* In2TeSe (Cm), free-standing 2D crystal, 2 layers: PBE+D3(BJ) (remark: doubtful) electron affinity 4.26 eV
* Sc2AlN3 (C2/c), (010) surface, 9.3 Å film: GGA-PBEsol electron affinity 3.31 eV
* TiHfO4(010) surface (P21/m), 7.3 Å film: GGA-PBE electron affinity 3.93 eV
* alpha-Ga2O3(0001) surface, 6.7 Å film: GGA-PBEsol electron affinity 4.08 eV [experimental value: Ga2O3 (β): electron affinity 4 eV (bulk)]
* MgLiN(001) surface (Pnma), 10.0 Å film: GGA-PBEsol electron affinity 2.48 eV
* CdZn2Hg3S3Se3(10-10) surface (P31m), 12.4 Å film: DFT-LDA electron affinity 4.58 eV
* Ga2TeSe (P63mc), free-standing 2D crystal, 2 layers: r2SCAN+D3(BJ) (remark: doubtful) electron affinity 4.35 eV
* AlGaCu2O4(001) surface (Pnnm), 7.3 Å film: LAK electron affinity 3.48 eV
* BiSb3Se2Te4, Ti_Sb (site 2 of 3) in a sheet, 1 in 6: HSEsol (remark: doubtful) electron affinity 4.50 eV
* In3P2As(11-20) surface (P3m1), 4.3 Å film: GGA-PBE electron affinity 3.58 eV
* In2TeS(100) surface (Pmn21), 6.4 Å film: HSEsol electron affinity 4.93 eV
* GeSiO4(110) surface (C2221), 5.0 Å film: GGA-PBE electron affinity 4.46 eV